DFT results

* orthorhombic Cs4Mg2Cd2Sb3As in Fmm2: HSE06 (remark: doubtful: it includes the strain energy of another functional's geometry) excess enthalpy over a mechanical mixture of P-4m2 Cs2MgCdAs2 and P-4m2 Cs2MgCdSb2 7.349 meV per atom